DFT results

## monoclinic ScO₂ [C2/m], uniaxially strained by +1.5% along [100]
HSE06 results
computed band gap: 5.23 eV

## orthorhombic Hf₂N₂Te [Immm]
HSE06 results
computed band gap: 1.45 eV

## MgSiO₃ post-perovskite [Cmcm], uniaxially strained by -1% along [010]
HSE06 results
computed band gap: 7.10 eV
experiment: unstrained MgSiO3 (enstatite, Pbca): band gap 8.8 eV (300 K, normal-incidence specular reflectance)

## tetragonal Ti₂CuPd₅ [I4/mmm], -2.4% isotropic strain within the (001) plane
PBEsol results
computed band gap: 0.00 eV

## orthorhombic BaPdZn₂Ga [Imm2], external pressure of 2 GPa
HISS+SOC results
computed band gap: 0.00 eV

## Mg3Zr2 [R-3m], +3% biaxial strain in the (0001) plane, other dimensions held
HSE06 results
computed band gap: 0.00 eV

## tetragonal ordered Hf₀.₅Zr₂.₅Rh₂Cu [I4mm], +4.5% isotropic strain within the (110) plane
r2SCAN-L results
computed band gap: 0.00 eV

## L21 Ru₂MnGa
rev-vdW-DF2 results
remark: not the ground state
computed band gap: 0.00 eV

## Mg3NbIr4 [P4/mmm]
LAK results
computed band gap: 0.00 eV

## hexagonal VRuGe [P6̄m2]
HSE06 results
computed band gap: 0.00 eV

## tetragonal BeSnAs₂ [I4̄2d], at the lattice parameters of BeSnP₂
LDA results
computed band gap: 0.37 eV

## Ca2RuIrGaSi [Pmm2], +4.5% shear strain between [010] and [100]
r2SCAN results
computed band gap: 0.00 eV

## monoclinic HfPt [P2₁/m]
HSE06 results
computed band gap: 0.00 eV

## In2Al2P3As [P-4m2], +3% uniaxial strain along [110], other dimensions held
HSE06 results
computed band gap: 1.77 eV

## trigonal Pt₃In₂Cu [P3̄m1]
HISS results
computed band gap: 0.00 eV

## monoclinic Cd₄Hg₂S₃TeSe₂ [Cm], -2.4% isotropic strain within the (001) plane
GW (G0W0 from r2SCAN) results
computed band gap: 0.61 eV

## monoclinic ordered CuGaSe₀.₅Te₁.₅ [C2]
HSE06 results
computed band gap: 1.30 eV

## orthorhombic PdF₄ [Fdd2], +0.8% isotropic strain within the (001) plane
HSE06 results
computed band gap: 2.96 eV

## monoclinic ordered Mg₀.₅Zn₀.₅SnAs₂ [Pc], at the lattice parameters of MgZnGe₂As₄
PBEsol results
computed band gap: 0.62 eV

## monoclinic MgTiO₃ [C2/m]
HSE06 results
computed band gap: 5.21 eV
experiment: MgTiO3 (geikielite, R-3): band gap 3.7 eV

## cubic TaFeIrZn [F4̄3m]
LDA results
computed band gap: 0.00 eV

## cubic Au₂S [Pn3̄m]
LDA results
computed band gap: 1.93 eV

## Ba2MgP2 [Cmc21]
HSE06 results
computed band gap: 1.62 eV

## monoclinic BeMgCd₂Te₄ [Cm]
DD-r2SCANH+SOC results
computed band gap: 2.40 eV

## hexagonal ScAlSi [P6̄2m]
AM05 results
computed band gap: 0.00 eV

## monoclinic AuCuGa₂TeSe₃ [Cm]
HSE06 results
computed band gap: 0.50 eV

## AlB2-type CaSi₂ [P6/mmm]
HISS results
computed band gap: 0.00 eV
experiment: CaSi2 (Cc type, tetragonal): band gap 0 eV (a metal, no gap)

## InScO3 [Imma], on the lattice of YScO3
DD-RSH-CAM results
computed band gap: 3.67 eV

## trigonal ordered Sr₀.₅Ba₀.₅CuAs [P3̄m1]
optB86b-vdW+U results
computed band gap: 0.00 eV

## TaW2 [Fd-3m], on the lattice of TaV2
HISS results
computed band gap: 0.00 eV

## orthorhombic B₃NP₂ [Imm2], uniaxially strained by +3% along [010]
PBEsol results
computed band gap: 0.29 eV

## trigonal ordered TlGaS₁.₅Te₀.₅ [P3m1], external pressure of 1.5 GPa
GW (G0W0 from PBE) results
computed band gap: 0.25 eV